At the LDA on r2SCAN+rVV10 geometries level, a freestanding (-111)-oriented monoclinic ZrO₂ (P21/c) thin film with a thickness of 6 cation layers (2 H₂O on each face, 2 Gd_Zr + 1 V_O per 44 Å² cell, dopants mid-film) (remark: not checked against measurements) shows a solution energy (taking up bixbyite Gd2O3 and giving off monoclinic ZrO2) of 0.560 eV per Gd.